Task: estimate the HISS result for the boron–vacancy complex (B_{Ga}–V_{N}) in gallium nitride (N↑ − N↓ equivalent to 0 μB at q = +3 and 1 μB at q = +2) (remark: one charge is never the lowest (negative U); from an extrapolated curve; such barriers missed their lab check, and real ones can be far lower).
Answer: classical thermal barrier for electron capture from the 1D configuration-coordinate model, starting charge state +3 0.70 eV

Q: What does hybrid DFT (HSE06) give for ruthenium replacing silicon in 4H-silicon carbide (Si_h site, net magnetic moment 1 μB when the charge is +1 and 0 μB when it is 0) (remark: such barriers missed their lab check, and real ones can be far lower)?
A: The classical hole-capture energy barrier from the crossing of the configuration-coordinate curves, initial charge 0 is 0.24 eV and the Marcus activation energy for hole capture by the defect in charge state 0 is 0.23 eV.

Task: estimate the DD-r2SCAN result for magnesium replacing aluminum in rhombohedral perovskite lanthanum aluminate (N↑ − N↓ equivalent to 1 μB at q = 0 and 0 μB at q = -1) (remark: such barriers missed their lab check, and real ones can be far lower).
Answer: classical thermal barrier for electron capture from the 1D configuration-coordinate model, starting charge state 0 1.86 eV

Q: What does DFT (r2SCAN) give for Se on N's site in wurtzite AlN (space group P63mc) (net spin 0 μB at charge +1 and 1 μB at charge 0) (remark: from an extrapolated curve; such barriers missed their lab check, and real ones can be far lower)?
A: The classical thermal barrier for electron capture from the 1D configuration-coordinate model, starting charge state +1 is 0.17 eV, the non-radiative electron-capture barrier by Marcus theory, starting from charge state +1 is 0.17 eV and the Marcus activation energy for hole capture by the defect in charge state 0 is 2.09 eV.

Task: estimate the hybrid DFT (HSE06) result for zirconium replacing aluminum in α-alumina (space group R-3c) (N↑ − N↓ equivalent to 0 μB at q = +1 and 1 μB at q = 0) (remark: the carrier changes its orbital on the way; from an extrapolated curve; such barriers missed their lab check, and real ones can be far lower).
Answer: classical thermal barrier for electron capture from the 1D configuration-coordinate model, starting charge state +1 0.13 eV

Task: estimate the DFT (r2SCAN) result for a cadmium substitutional in silicon (N↑ − N↓ equivalent to 1 μB at q = -1 and 0 μB at q = -2) (remark: the carrier changes its orbital on the way; such barriers missed their lab check, and real ones can be far lower).
Answer: classical thermal barrier for electron capture from the 1D configuration-coordinate model, starting charge state -1 0.01 eV, non-radiative electron-capture barrier by Marcus theory, starting from charge state -1 0.02 eV and Marcus activation energy for hole capture by the defect in charge state -2 1.16 eV

Q: What does hybrid DFT (HSE06) give for yttrium replacing zirconium in baddeleyite (zirconia) (N↑ − N↓ equivalent to 1 μB at q = 0 and 0 μB at q = -1) (remark: the same atoms are lower as another defect; the host also self-traps holes; from an extrapolated curve; such barriers missed their lab check, and real ones can be far lower)?
A: The classical hole-capture energy barrier from the crossing of the configuration-coordinate curves, initial charge -1 is 0.07 eV and the Marcus activation energy for hole capture by the defect in charge state -1 is 0.09 eV.

Q: What does DFT (r2SCAN) give for the silicon–hydrogen complex (Si_{Hf}–H_{i}) in m-hafnium oxide (N↑ − N↓ equivalent to 1 μB at q = 0 and 0 μB at q = -1) (remark: one charge is never the lowest (negative U); one vibration describes it poorly; such barriers missed their lab check, and real ones can be far lower)?
A: The classical thermal barrier for electron capture from the 1D configuration-coordinate model, starting charge state 0 is 0.04 eV.

Q: What does DFT (r2SCAN) give for chromium replacing lanthanum in hexagonal lanthanum oxide (space group P-3m1) (spin-polarized, total moment 4 μB at charge state -1 and 5 μB at charge state -2, not the lowest-energy structure but a metastable one at charge state -1) (remark: one charge is never the lowest (negative U); the spin is unsure; such barriers missed their lab check, and real ones can be far lower)?
A: The classical thermal barrier for electron capture from the 1D configuration-coordinate model, starting charge state -1 is 0.00 eV and the non-radiative electron-capture barrier by Marcus theory, starting from charge state -1 is 0.01 eV.

Task: estimate the HISS result for carbon at an interstitial site in gallium arsenide (N↑ − N↓ equivalent to 2 μB at q = 0 and 1 μB at q = -1) (remark: the spin is unsure; one vibration describes it poorly; such barriers missed their lab check, and real ones can be far lower).
Answer: classical thermal barrier for electron capture from the 1D configuration-coordinate model, starting charge state 0 0.00 eV and non-radiative electron-capture barrier by Marcus theory, starting from charge state 0 0.00 eV

Task: estimate the hybrid DFT (HSE06) result for a vacancy on the titanium sublattice in rutile (titanium dioxide) (N↑ − N↓ equivalent to 2 μB at q = 0 and 1 μB at q = -1) (remark: one charge is never the lowest (negative U); one vibration describes it poorly; depends on the cell's size; from an extrapolated curve; such barriers missed their lab check, and real ones can be far lower).
Answer: classical thermal barrier for electron capture from the 1D configuration-coordinate model, starting charge state 0 0.03 eV and non-radiative electron-capture barrier by Marcus theory, starting from charge state 0 0.02 eV

Q: What does DD-r2SCAN give for the hafnium–fluorine complex (Hf_{In}–F_{i}) in IGZO (space group P2/m) (cation-ordered structure, In site coordinated by 6 O, average distance 2.19 Å, total magnetic moment 1 μB for q = +1 and 0 μB for q = 0, metastable configuration for q = 0) (remark: from an extrapolated curve; such barriers missed their lab check, and real ones can be far lower)?
A: The classical hole-capture energy barrier from the crossing of the configuration-coordinate curves, initial charge 0 is 0.03 eV.

Task: estimate the HISS result for Cr on Zn's site in zinc-blende ZnSe (space group F-43m) (net spin 3 μB at charge +1 and 4 μB at charge 0) (remark: such barriers missed their lab check, and real ones can be far lower).
Answer: classical hole-capture energy barrier from the crossing of the configuration-coordinate curves, initial charge 0 0.00 eV and Marcus activation energy for hole capture by the defect in charge state 0 0.00 eV